Calculations on Cu4Cd2SiGeSe4Te4 (space group P1) with vdW-DF3-opt2 (remark: doubtful: it includes the strain energy of another functional's geometry) yield a Cu2CdSiSe2Te2–Cu2CdGeSe2Te2 mixing energy (C2 endmembers as reference) of 0.895 meV/atom.